Simulation summary

r²SCAN+U run on zinc nickel vanadium oxide (ZnNiVO4) [Imma, #74] finished: electron density of states mass = 4.7 m_e, effective density of conduction states at 300 K = 2.6e+20 per cm³, distance to the next conduction band of its spin = 0.06 eV, distance to the conduction bottom of the other spin = 0.73 eV, hole mass = 2.8 m_e, hole density of states mass = 5.8 m_e
r2SCAN run on lead zirconium vanadium oxide (PbZrV2O8) [P-3m1, #164] finished: electron density of states mass = 3.9 m_e, effective density of conduction states at 300 K = 1.9e+20 per cm³, distance to the next conduction band = 0.00 eV, hole mass = 1.9 m_e, hole density of states mass = 5.5 m_e, effective density of valence states at 300 K = 3.2e+20 per cm³
r2SCAN run on cesium lithium neptunium oxide (Cs4LiNp3O12) [Immm, #71] finished: electron density of states mass = 16 m_e, effective density of conduction states at 300 K = 1.7e+21 per cm³, distance to the next conduction band of its spin = 0.53 eV, distance to the conduction bottom of the other spin = 0.01 eV, hole density of states mass = 14 m_e, effective density of valence states at 300 K = 1.3e+21 per cm³
r2SCAN run on potassium promethium samarium oxide (K3PmSm2O6) [C2/m, #12] finished: electron density of states mass = 1.5 m_e, effective density of conduction states at 300 K = 4.7e+19 per cm³, distance to the next conduction band = 0.64 eV, hole mass = 2.5 m_e, hole density of states mass = 5.0 m_e, effective density of valence states at 300 K = 2.8e+20 per cm³